Calculated properties

| crystal | symmetry | case | measured | theory | remark | bulk modulus [GPa] |
|---|---|---|---|---|---|---|
| tetragonal Ti$_5$Pt$_3$ | P$\bar{4}$m2, tetragonal | - | - | PET-MAD-S 1.6 (machine-learned potential) | - | 169 |
| Zn2LaS3 | P-3m1 | - | - | HSE06 | - | 80 |
| cubic MgHe$_2$TiF$_6$ | Fm$\bar{3}$m, cubic | - | - | LDA | - | 94 |
| YIn6GaN8 | P3m1 | - | - | PBEsol | - | 135 |
| tetragonal CsK$_2$OCl | P4/mbm, tetragonal | - | - | SevenNet-l3i5 (machine-learned potential) | - | 16 |
| orthorhombic RePt$_5$ | Cmmm, orthorhombic | - | - | PBEsol | - | 303 |
| monoclinic CaTeO$_4$ | P2/c, monoclinic | - | - | PET-OMat-S (machine-learned potential) | - | 96 |
| Na3Sr3Zn3BiAs2 | Imm2 | - | - | PBEsol | - | 33 |
| tetragonal RuRhGa$_2$ | P4/mmm, tetragonal | - | - | PET-OMAD-S (machine-learned potential) | - | 201 |
| triclinic Si$_3$GeS$_4$Se$_4$ | P1, triclinic | - | - | PBEsol | - | 23 |
| triclinic Sn$_2$Ge$_2$Te$_5$Se$_3$ | P1, triclinic | - | - | PET-MAD-S 1.6 (machine-learned potential) | - | 21 |
| monoclinic W$_2$AlInO$_8$ | Cm, monoclinic | - | - | PET-OMat-S (machine-learned potential) | doubtful: it relaxed to a cell whose proportions differ from the given one's by over 8% | 197 |
| tetragonal AgAlTe$_2$ | P$\bar{4}$m2, tetragonal | - | - | PET-OMat-S (machine-learned potential) | - | 43 |
| tetragonal PdFeOTe | P4/nmm, tetragonal | - | - | HSE06 | doubtful: it relaxed to a cell whose proportions differ from the given one's by over 8% | 73 |
| orthorhombic Ba$_4$SbAs | Cmcm, orthorhombic | - | - | HSE06 | - | 25 |
| triclinic Be$_2$Zn$_3$CdS$_4$Te$_2$ | P1, triclinic | - | - | HSE06 | - | 65 |
| trigonal HfZrPtTe$_6$ | P3m1, trigonal | - | - | rVV10 | - | 35 |
| trigonal Y$_2$HfN$_3$ | P$\bar{3}$m1, trigonal | - | - | HSE06 | - | 207 |
| Ti2RhAl3 | P3m1 | - | - | PBEsol | - | 118 |
| zinc-blende CdTe | - | under 1 GPa | CdTe (F-43m) at ambient pressure: bulk modulus 43.7 GPa | PET-OMAD-S (machine-learned potential) | - | 43 |
| Na2ZrF6 | P-31m | - | - | vdW-DF3-opt2 | - | 46 |
| NaCa2SbO | P4/mmm | - | - | PBEsol | - | 57 |
| Pb3Sn2ZnTe6 | C2/m | - | - | PBEsol | doubtful: differences from other cells or methods may come from unequal k-meshes, smearings or other settings | 45 |
| tetragonal Zr$_2$CuAs$_4$ | P$\bar{4}$m2, tetragonal | - | - | MACE-MPA-0 (machine-learned potential) | - | 120 |